rock-salt TiN, (0 0 1) surface, 18.9 Å thick film; PBE; vacuum work function: 2.91 eV [lab value: TiN (Fm-3m): work function 3.74 eV]
BaSrTiSnO₆ in No. 47; rigid-ion Morse (force field); Hill-averaged shear modulus G_H: 90.88 GPa; Young's modulus E in the Hill approximation: 229.2 GPa; maximum phonon frequency at Γ (simulation cell): 751.4 cm^-1
TiReGe in P31m, neutral Ge vacancy (6-fold site), 27-atom cell; PBE; average displacement of first-nearest-neighbor atoms away from the defect site: -0.177 Å; largest host-atom relaxation distance: 0.231 Å
ilmenite-type LiNbO₃; r²SCAN (remark: doubtful); electron band mass: 2.61 m_e
VPd3Ni2Si2Ge in Pm; PBE; D(E) averaged from about 0.4 eV below to about 0.4 eV above E_F: 0.657 states/eV per atom; spin polarization near E_F: -1.56 %; maximum spin magnetic moment on a single atom: 1.003 μ_B
TiTe₂ in No. 12; PBE+D3(BJ); cell length a: 6.399 Å; b lattice parameter: 3.699 Å; lattice parameter c: 6.369 Å; crystal density: 6.677 g/cm^3; avg. NN distance r_NN: 2.747 Å; average distance from Ti to its 6 nearest neighbors: 2.748 Å [lab value: TiTe2 (P-3m1): density 6.28 g/cm³]
HfGe₂TiO₈ in No. 82; r2SCAN+D3(BJ)-ATM; cell volume per atom: 9.8 Å³/atom
calcite-type ZnCO₃, Sb on the Zn site (Sb(Zn)), sublattice concentration 1/6; PBE; calculated largest energy gap near the Fermi level: 2.386 eV; calculated E_LUMO − E_HOMO: 0.709 eV
wurtzite BeO in P63mc, (10-10) surface, 7.0 Å film; PBE0@PBE; E_vac − E_VBM: 8.78 eV
Bi2Te3-type In₂Te₃, atomically thin sheet, 3-layer stack; LDA (remark: doubtful); D(E) averaged from about 0.2 eV below to about 0.2 eV above E_F: 0.337 states/eV per atom
HgS, slab cut parallel to the (110) plane, ~10 Å thick, outermost S replaced by Se; HSE06@PBE; calculated E_g (direct): 1.191 eV
Al₂Cu in No. 10, (0 0 1) surface, 19.6 Å thick film; LDA; D(E) averaged from about 0.2 eV below to about 0.2 eV above E_F: 0.335 states/eV per atom
AlInN₂ in No. 123, (1 1 0) surface, 4.4 Å thick film; revTPSS; electron affinity: 3.50 eV
Co₄Pd₃, slab cut parallel to the (100) plane, approximately 10 Å thick, {211} in cubic notation; PBEsol; net magnetic moment μ: 1.16 μB per atom
Sc₃InN₄ in No. 166, neutral missing N atom (v(N)) (next to 3 In and 3 Sc), 32-atom supercell, elemental reference states; RPBE (remark: doubtful: it includes the strain energy of another functional's geometry); E_f: 1.49 eV
TiGe2O6 in C2, (001) surface, 11.6 Å film; r²SCAN (remark: doubtful: the cells may differ in a second way, such as a distortion that only some of them made, so their differences needn't come from the stated change); E_vac − E_VBM: 8.75 eV
Cd3ZnSeTe3 in R3m, neutral Cd-on-Zn antisite, 32-atom cell, from the pure elements; MACE-MPA-0 (machine-learned potential); E_f: -0.02 eV
TiMoS₂Te₂ in No. 187, Br on the S site (Br(S)), sublattice concentration 1/8; r2SCAN+rVV10 (remark: doubtful: it includes the strain energy of another functional's geometry); substitution energy E_sub: 1.01 eV
Ag in Fm-3m, (111) surface, 7.0 Å film; PBE; D(E) averaged from about 0.2 eV below to about 0.2 eV above E_F: 0.300 states/eV per atom
Sn₂PbS₂Se in No. 63; PBE; cell volume per atom: 26.6 Å³/atom
Ge₂SSe, Sb on the S site (Sb(S)) (site 1 of 2) in a sheet, 12.5% Sb doping; PBE (remark: doubtful); total spin moment m_s of the cell: 0.500 μ_B; maximum spin magnetic moment on a single atom: 0.057 μ_B
BaCl₂, slab cut parallel to the (110) plane, ~10 Å thick, outermost Ba replaced by Sr; HSE06@PBE; calculated VBM–CBM gap: 5.81 eV
Na3In in I4/mmm; MACE-MPA-0 (machine-learned potential) (remark: doubtful: it relaxed to a cell whose proportions differ from the given one's by over 8%); cell volume per atom: 30.1 Å³/atom
CoAgAl4 in R-3m, Zn substituting for Co, 1 in 4; r²SCAN; substitution energy E_sub: 0.59 eV